Calculated properties

We ran r2SCAN+rVV10 on a single Co adatom on Cu(100) with Ta in a quarter of its top layer (remark: the adatom is metastable, as it's lower once it enters or rearranges the surface; the adatom is partly embedded, or the surface buckles under it; the added element's arrangement is assumed) and found that its d_min(adatom–Cu) at the lowest-energy adsorption site is 2.35 Å, its adatom height at the lowest-energy site, relative to the outermost atom of the clean surface is 1.20 Å, its Bader charge at the preferred adsorption site is -0.10 e and its absolute Hirshfeld spin moment of the adatom at its most stable site is 1.80 Bohr magnetons.

When a single Mo adatom on Al(111) with Cu in a quarter of its top layer is calculated with r2SCAN+rVV10 (remark: the adatom is metastable, as it's lower once it enters or rearranges the surface; the adatom is partly embedded, or the surface buckles under it; functionals disagree on its spin; the added element's arrangement is assumed), the d_min(adatom–Cu) at the lowest-energy adsorption site is 2.46 Å, the adatom height at the lowest-energy site, relative to the outermost atom of the clean surface is 0.98 Å and the absolute Hirshfeld spin moment of the adatom at its most stable site is 1.76 Bohr magnetons.